Computed values

Q: What does ωB97M-V without VV10//ωB97X-D3(BJ) give for gaseous Mo(acac)2 (name: bis(acetylacetonato)molybdenum) (remark: not checked against measurements)?
A: The mean static electronic polarizability is 28.0 Å³.

Q: What does ωB97M-V without VV10//ωB97X-D3(BJ) give for gaseous B(CH2SiMe3)Cl2 (name: dichloro(trimethylsilylmethyl)borane) (remark: not checked against measurements)?
A: The mean static electronic polarizability is 17.3 Å³.